First-principles data

Tl9Sb2AsS9 (P3m1), +2% isotropic strain within the (11-20) plane by PBE → energy relative to the unstrained cell 1.215 meV/atom, mean in-plane stress, positive in tension 0.344 GPa
Hf5ZrCN5 (Cm), -2.4% uniaxial strain along [001], other dimensions held by PET-OMat-S (machine-learned potential) → energy relative to the unstrained cell 9.780 meV/atom, uniaxial stress, positive in tension -11.25 GPa